1. unsupported (112) nanosheet comprising 8 cationic layers of t-HfO$_{2}$ (P42/nmc), indexed on a 3.6 × 3.6 × 5.2 Å cell, with 5 H2O taken up on each face per 36 Å² cell: LDA on r²SCAN+rVV10 geometries (remark: not checked against measurements) energy of the crystal that it was cut from relative to the bulk monoclinic (P21/c) phase 114.6 meV per cation